When a Cl-on-F substitution in tetragonal potassium bifluoride is calculated with r2SCAN with HSE06 band edges (remark: further charges may be stable), the trap level Et − Ev (2+/0) is 1.86 eV and the trap depth Ec − Et (2+/0) is 7.53 eV.
We ran HSE06 hybrid DFT on interstitial O in hexagonal delafossite copper scandium oxide and found that its trap level Et − Ev (+/0) is 0.84 eV, its trap depth Ec − Et (+/0) is 2.82 eV, its trap level Et − Ev (0/-) is 1.69 eV, its trap depth Ec − Et (0/-) is 1.98 eV, its trap level Et − Ev (-/2-) is 2.27 eV and its trap depth Ec − Et (-/2-) is 1.40 eV.
We ran HSE06 hybrid DFT on I vacancy in TmOI (P4/nmm) (remark: 4f levels left out) and found that its trap level Et − Ev (+/0) is 3.41 eV, its trap depth Ec − Et (+/0) is 0.87 eV, its trap level Et − Ev (0/-) is 3.98 eV and its trap depth Ec − Et (0/-) is 0.29 eV.
We ran r2SCAN with HSE06 band edges on Pt vacancy in Na2PtH6 (Fm-3m) and found that its trap level Et − Ev (2+/+) is 3.41 eV, its trap depth Ec − Et (2+/+) is 1.19 eV, its trap level Et − Ev (+/0) is 3.44 eV and its trap depth Ec − Et (+/0) is 1.17 eV.
When a Pm-on-Ca substitution in monoclinic calcium gallate (4e site (0.46, 0.24, 0.15)) is calculated with r2SCAN with HSE06 band edges (remark: 4f levels left out), the trap level Et − Ev (+/0) is 4.83 eV and the trap depth Ec − Et (+/0) is 0.05 eV.
We ran r2SCAN meta-GGA on B on Si's site next to a vacancy of O in Si2N2O (Cmc21) (remark: the host may rearrange around B_Si–v_O(-3); B_Si–v_O(-3) may not be converged; at or just beyond a band edge in HSE06) and found that its trap level Et − Ev (-/3-) is 6.22 eV.
We ran r2SCAN meta-GGA on a complex of a Ga vacancy and a Sn-on-In substitution in IGZO (InGaZnO₄) (P2/m) (compositionally ordered alloy) (remark: Sn_In–v_Ga(+3) can rearrange into a lower defect; the host may rearrange around Sn_In–v_Ga(+3); Sn_In–v_Ga(+2) can rearrange into a lower defect; the host may rearrange around Sn_In–v_Ga(+2)) and found that its trap level Et − Ev (3+/2+) is -0.32 eV.
We ran HSE06 hybrid DFT on C on P's site in CuPt-ordered Ga2AsP (R3m) and found that its trap level Et − Ev (0/-) is 0.04 eV and its trap depth Ec − Et (0/-) is 1.81 eV.